Computed values

According to PBE0-D3(BJ)/SMD//B3LYP-D4, hydrolytic Si–N scission mediated by aqueous H2SO4 in a Si(OH)3-NHSiH3 cluster representing silicon nitride (3 further explicit waters, etchant at 1 mol/L, its parts already together, an alternative to the lowest path found, associative path) (remark: this method missed its lab check; ωB97M-V's Si-N barriers are far below those from measured etch rates) has a Gibbs energy barrier at 25 °C (largest rise from the reactants or any minimum reached first) of 30.5 kJ/mol.
At the ωB97M-V/SMD//B3LYP-D4 level, the reaction in which solvent water hydrolyzes the Ge–N bond of a Ge(OH)3-NHGe(OH)3 cluster mimicking an oxidized germanium nitride surface (3 further explicit waters, in pure water, associative path) (remark: this method missed its lab check) shows a Gibbs energy barrier at 25 °C (largest rise from the reactants or any minimum reached first) of 62.9 kJ/mol and a log10 of the Eyring rate per bond in s⁻¹ (25 °C, in pure water) of 1.8.
According to ωB97M-V/SMD//B3LYP-D4, aqueous silicon–hydrogen bond oxidation in the Si(GeH3)3–H cluster model of SiGe with HO2⁻ as the oxidizing agent (3 further explicit waters, etchant at 1 mol/L, multistep oxidation) (remark: this method missed its lab check; probably too high, as this functional overestimates saddles with a long O-O bond) has a Gibbs energy barrier at 25 °C (largest rise from the reactants or any minimum reached first) of 94.2 kJ/mol, a log10 of the Eyring rate per bond in s⁻¹ (25 °C, 1 mol/L of etchant) of -3.7 and a log10 of the second-order Eyring rate constant per bond in L mol⁻¹ s⁻¹ (25 °C, dilute limit) of -3.7.
According to ωB97M-V/SMD//B3LYP-D4, the Sn(OH)3-NHSn(OH)3 + H2O2 reaction (aq, Sn–N cleavage, O–O retained, cluster model of oxidized Sn nitride surface) (3 further explicit waters, etchant at 1 mol/L, a path on which the metal first binds the new group) (remark: this method missed its lab check; a lower path may exist; the metal has fewer neighbors than in many solids, so may react far more easily than its film; the metal may hold too few waters; ωB97M-V's barriers on metals are below measured ones; forms with a further bridge, which can be much lower, were left out) has a Gibbs energy barrier at 25 °C (largest rise from the reactants or any minimum reached first) of 101.7 kJ/mol and a log10 of the Eyring rate per bond in s⁻¹ (25 °C, 1 mol/L of etchant) of -5.0.
According to r2SCAN-D4/SMD//B3LYP-D4, the H3PO4-facilitated reaction of water with Si(SiH3)2(OH)-SiH3 (a silicon cluster model) that breaks the Si–Si bond in aqueous solution (3 further explicit waters, etchant at 1 mol/L, direct path with no adduct) (remark: this method missed its lab check) has a Gibbs energy barrier at 25 °C (largest rise from the reactants or any minimum reached first) of 118.9 kJ/mol and a log10 of the Eyring rate per bond in s⁻¹ (25 °C, 1 mol/L of etchant) of -8.0.
At the ωB97M-V/SMD//B3LYP-D4 level, NH2O⁻ attack on SiH(SiH3)2-H (a cluster representing silicon) with Si–H cleavage in water (3 further explicit waters, etchant at 1 mol/L, associative path) (remark: this method missed its lab check) shows a Gibbs energy barrier at 25 °C (largest rise from the reactants or any minimum reached first) of 71.0 kJ/mol, a log10 of the Eyring rate per bond in s⁻¹ (25 °C, 1 mol/L of etchant) of 0.4 and a log10 of the second-order Eyring rate constant per bond in L mol⁻¹ s⁻¹ (25 °C, dilute limit) of 0.4.
At the ωB97M-V/C-PCM//B3LYP-D4 level, the aqueous-phase reaction of H2O with SiF3-SiH3 (Si cluster model) that breaks the Si-Si bond (3 further explicit waters, in pure water, associative path) (remark: this method missed its lab check) shows a Gibbs energy barrier at 25 °C (largest rise from the reactants or any minimum reached first) of 114.6 kJ/mol and a log10 of the Eyring rate per bond in s⁻¹ (25 °C, in pure water) of -7.3.
At the ωB97M-V/SMD//B3LYP-D4 level, the aqueous cleavage of the Ga-O bond of [Ga(OH)3-OSi(OH)3]⁻ (a cluster model of a silicate of Ga) by F⁻ (3 further explicit waters, etchant at 1 mol/L, a path on which the metal first binds the new group) (remark: this method missed its lab check; continuum solvation is poor at so high a charge; the metal has fewer neighbors than in many solids, so may react far more easily than its film; the metal may hold too few waters; ωB97M-V's barriers on metals are below measured ones; forms with a further bridge, which can be much lower, were left out) shows a Gibbs energy barrier at 25 °C (largest rise from the reactants or any minimum reached first) of 59.3 kJ/mol and a log10 of the Eyring rate per bond in s⁻¹ (25 °C, 1 mol/L of etchant) of 2.4.
According to ωB97M-V/C-PCM//B3LYP-D4, the Si-N cleavage reaction in silicon nitride wet etching by aqueous OH⁻ (model cluster SiF3-NHSi(OH)3) (3 further explicit waters, etchant at 1 mol/L, associative path) (remark: this method missed its lab check; ωB97M-V's Si-N barriers are far below those from measured etch rates) has a Gibbs energy barrier at 25 °C (largest rise from the reactants or any minimum reached first) of 65.1 kJ/mol and a log10 of the Eyring rate per bond in s⁻¹ (25 °C, 1 mol/L of etchant) of 1.4.
At the LC-ωPBE-D3(BJ)/SMD//B3LYP-D4 level, the acidic hydrolysis of the SiC or SiCO cluster model Si(OH)3-CH2SiH3 at its Si–C bond by H3O⁺ in the aqueous phase (4 further explicit waters, etchant at 1 mol/L, direct path with no adduct) (remark: this method missed its lab check; probably too high, as the hydronium must stay beside the bond) shows a Gibbs energy barrier at 25 °C (largest rise from the reactants or any minimum reached first) of 162.3 kJ/mol and a log10 of the Eyring rate per bond in s⁻¹ (25 °C, 1 mol/L of etchant) of -15.6.
At the ωB97M-V/SMD//B3LYP-D4 level, the rupture of the Si–N linkage of the Si(NH2)2-NH moiety in a ring-shaped silicon nitride model cluster, Si(NH2)2NH(SiH2NH)2, by the HF2⁻ ion in water (3 further explicit waters, etchant at 1 mol/L, associative path) (remark: this method missed its lab check; ωB97M-V's Si-N barriers are far below those from measured etch rates) shows a Gibbs energy barrier at 25 °C (largest rise from the reactants or any minimum reached first) of 47.1 kJ/mol, a log10 of the Eyring rate per bond in s⁻¹ (25 °C, 1 mol/L of etchant) of 4.5 and a log10 of the second-order Eyring rate constant per bond in L mol⁻¹ s⁻¹ (25 °C, dilute limit) of 4.5.
According to r2SCAN-D4/SMD//B3LYP-D4, Ge-H bond oxidation by H2O2 in water (SiGe cluster model GeH2(SiH3)-H) (3 further explicit waters, etchant at 1 mol/L, one-step oxidation) (remark: this method missed its lab check; B3LYP-D4 and ωB97M-V disagree, so the saddle may be misplaced; ωB97M-V's barriers for Ge and SiGe are far above those from measured etch rates) has a Gibbs energy barrier at 25 °C (largest rise from the reactants or any minimum reached first) of 92.1 kJ/mol and a log10 of the Eyring rate per bond in s⁻¹ (25 °C, 1 mol/L of etchant) of -3.3.
According to ωB97M-V/SMD//B3LYP-D4, the aqueous cleavage of the Si-O bond of Si(OH)3-OB(OH)3⁻ (a cluster model of borosilicate glass) by H3PO4 (3 further explicit waters, etchant at 1 mol/L, associative path) (remark: this method missed its lab check) has a Gibbs energy barrier at 25 °C (largest rise from the reactants or any minimum reached first) of 58.9 kJ/mol, a log10 of the Eyring rate per bond in s⁻¹ (25 °C, 1 mol/L of etchant) of 2.5 and a log10 of the second-order Eyring rate constant per bond in L mol⁻¹ s⁻¹ (25 °C, dilute limit) of 4.4.
At the ωB97M-V/C-PCM//B3LYP-D4 level, the aqueous oxidation of the Si-Si bond of Si(SiH3)2(OH)-SiH3 (a cluster model of silicon) by peracetic acid with HF (3 further explicit waters, etchant at 1 mol/L, its parts already together, multistep oxidation) (remark: this method missed its lab check) shows a Gibbs energy barrier at 25 °C (largest rise from the reactants or any minimum reached first) of 101.6 kJ/mol and a log10 of the Eyring rate per bond in s⁻¹ (25 °C, 1 mol/L of preassociated etchant) of -5.0.
According to r2SCAN-D4/SMD//B3LYP-D4, the breaking of the Si-N bond of the SiN_x model cluster Si(OH)3-N(SiH3)2 by the H3PO4/H3O⁺ pair in water (3 further explicit waters, etchant at 1 mol/L, its parts already together, associative path) (remark: this method missed its lab check; ωB97M-V's Si-N barriers are far below those from measured etch rates) has a Gibbs energy barrier at 25 °C (largest rise from the reactants or any minimum reached first) of 52.1 kJ/mol and a log10 of the Eyring rate per bond in s⁻¹ (25 °C, 1 mol/L of preassociated etchant) of 3.7.
According to ωB97M-V/SMD//B3LYP-D4, the aqueous cleavage of the In-O bond of [In(OH)3-OSi(OH)3]⁻ (a cluster model of a silicate of In) by H2O2 (keeping its O-O bond) (3 further explicit waters, etchant at 1 mol/L, an alternative to the lowest path found, a path on which the metal first binds the new group) (remark: this method missed its lab check; the metal has fewer neighbors than in many solids, so may react far more easily than its film; the metal may hold too few waters; ωB97M-V's barriers on metals are below measured ones; forms with a further bridge, which can be much lower, were left out) has a Gibbs energy barrier at 25 °C (largest rise from the reactants or any minimum reached first) of 42.7 kJ/mol.